Calculated properties

CaPd2NiGa4 (space group R-3m), (10-10) surface, 6.0 Å film; HISS (remark: doubtful: it includes the strain energy of another functional's geometry); surface energy 1.23 J/m2
Ga5AlAs3Sb3 (space group P3m1), neutral As-on-Ga antisite (site 3 of 5), 48-atom cell, from the pure elements; PBEsol+D3 (remark: doubtful: it includes the strain energy of another functional's geometry); formation energy 1.42 eV
Bi2SSeI2 (space group No. 6), two-dimensional crystal, 1 monolayer; r2SCAN+D3(BJ) (remark: doubtful); ionization potential 6.33 eV
HfPd8Al2 (space group No. 71), neutral Hf self-interstitial, 33-atom host supercell; TM; density of states within about 0.4 eV of the Fermi level 0.310 states/eV per atom
K2NaRhF6 (space group Fm-3m), (110) surface, 11.8 Å film; DFT-r2SCAN; electron affinity 3.32 eV
L12 TiCo3, Ge substitutional on Ti, 25% Ge doping; DFT-r2SCAN (remark: doubtful); density of states within about 0.4 eV of the Fermi level 0.842 states/eV per atom; spin polarisation near the Fermi level -56.35 %; net spin moment of the cell 14.45 μB; largest spin moment on one atom 1.483 μB
Ta2Nb7(010) (space group No. 12), d_slab = 9.3 Å; DFT-PBEsol; surface energy 2.37 J/m2
Ta3WMn2(101) (space group No. 123), d_slab = 11.7 Å; MACE-MPA-0 (machine-learned potential); surface energy 2.95 J/m2
In3AlAs2Sb2 (space group No. 1), neutral Al monovacancy, 32-atom host supercell; TM; computed widest gap near the Fermi level 0.273 eV; computed gap between filled and empty levels 0.000 eV
WAlO4 (space group C2/m), Mo substituting for Al, 1 in 8; r2SCAN+D3(BJ) (remark: doubtful: the cells may differ in a second way, such as a distortion that only some of them made, so their differences needn't come from the stated change); substitution energy 4.66 eV
ScPt2Zn3 (space group No. 191); DFT-r2SCAN; lattice constant a 5.109 Å; lattice constant c 4.276 Å
GeSi5(001) (space group No. 13), d_slab = 4.1 Å, hydrogen termination; DFT-r2SCAN; computed smallest direct gap 3.313 eV
Zr2Sn(001) (space group No. 62), d_slab = 4.6 Å; r2SCAN+SOC; work function 4.23 eV
SrCuGaSi2 (space group I-4m2), neutral C interstitial, 25-atom cell; HISS; density of states within about 0.4 eV of the Fermi level 0.212 states/eV per atom
Sc4HfAl2 (space group No. 166); optB88-vdW; density of states within about 0.2 eV of the Fermi level 1.138 states/eV per atom
Pd3Zn2O8 (space group C2/m), (100) surface, 9.4 Å film; DFT-HSE06; mean distance to the nearest neighbour 1.944 Å; distance between the film's outermost nuclei 7.180 Å; shortest distance between two atoms 1.874 Å
HoTiGe(100) (space group No. 129), d_slab = 4.0 Å; SevenNet-0 (machine-learned potential); surface energy 1.30 J/m2
WSTe (space group No. 51), two-dimensional crystal, 1 monolayer; HSE12; computed band gap 1.96 eV
WAl(110) (space group No. 227), d_slab = 8.8 Å; DFT (LDA); computed band gap 0.00 eV
Li2PtAl(110) (space group No. 216), d_slab = 10.6 Å; HSE12s; work function 3.79 eV
Cu7Si (space group No. 225), Ga substitutional on Si, 1 out of 4; GAM (remark: doubtful: it includes the strain energy of another functional's geometry); substitution energy 0.29 eV
A15 Nb3Rh, Li substitutional on Nb, 1 out of 24; DFT-r2SCAN; lattice constant a 5.133 Å; mean distance from the doped site to its 14 nearest neighbours 2.968 Å; change in volume per atom -0.887 %
Rb2LaOsO6 (space group Fm-3m), Zr substituting for La, 1 in 4; DFT-HSE06; density of states within about 0.4 eV of the Fermi level 0.399 states/eV per atom
Y4HfRh5 (space group No. 123); MACE-MPA-0 (machine-learned potential); bulk modulus 114 GPa
Pt2Fe3Si2 (space group No. 12); DFT-r2SCAN; density of states within about 0.4 eV of the Fermi level 0.471 states/eV per atom; spin polarisation near the Fermi level -34.47 %; shear modulus (Hill average) 56.07 GPa; Young's modulus (Hill average) 152.2 GPa; largest spin moment on one atom 2.759 μB; Poisson's ratio (Hill average) 0.357
V5Al4(110) (space group No. 139), d_slab = 18.4 Å; r2SCAN+D3(BJ) (remark: doubtful: it includes the strain energy of another functional's geometry); surface energy 2.28 J/m2
YNiCuSi2 (space group No. 119); HSE03; density of states within about 0.2 eV of the Fermi level 0.304 states/eV per atom
4H-ZnS (space group P63mc), Ge substituting for Zn (site 2 of 2), 1 in 16; DFT-HSE06; computed widest gap near the Fermi level 1.742 eV; computed gap between filled and empty levels 1.742 eV [lab value: undoped ZnS (4H, P63mc): band gap 3.85 eV]
Si2CGe (space group No. 42); PET-OMat-S (machine-learned potential); volume 16.7 Å³/atom
ZnAs2F12 (space group P-1), sheet, 1 layer; rVV10; ionization potential 10.70 eV
TlHBr2 (space group I4/mcm), (100) surface, 14.7 Å film; DFT-PBEsol; surface energy 0.10 J/m2
RuRh2Ga3 (space group No. 123), neutral Ga monovacancy (14-fold site), 24-atom host supercell; DFT-r2SCAN; density of states within about 0.4 eV of the Fermi level 0.476 states/eV per atom